Simulation summary

DD-RSH-CAM predicts that YLuAl2O6 (space group R-3) (lattice parameters set to YScAl2O6 values) has a theoretical bandgap energy of 8.36 eV.
When CdIn2S4 (Fd-3m) is measured, the band gap is 2.21 eV (300 K, indirect, reflectivity). HSE06 predicts that CdIn2S4 (space group I4/m) has a theoretical bandgap energy of 2.43 eV.
HSE06 predicts that MgZn5S4Se2 (space group P3m1) (biaxially strained by +2% in the (0001) plane, cell otherwise fixed) has a theoretical bandgap energy of 2.66 eV.
HISS predicts that MgHf2Pd3 (space group P4/mmm) has a theoretical bandgap energy of 0.00 eV.
rVV10 gives Mo4S3SeTe4 (space group P3m1) ((0001) in-plane biaxial strain of -0.8%) a theoretical bandgap energy of 0.00 eV.
DSH gives Te2Se (space group P63mc) (+2% strain applied along the [1-100] axis) a theoretical bandgap energy of 0.61 eV.
r2SCAN predicts that rock-salt BaTe (space group Fm-3m) has a theoretical bandgap energy of 2.00 eV.
LDA gives In2Ga3As4Sb (space group R3m) a theoretical bandgap energy of 0.00 eV.